monoclinic C3 Hf2 Nb2 (No. 12) by r2SCAN => computed E_gap 0.00 eV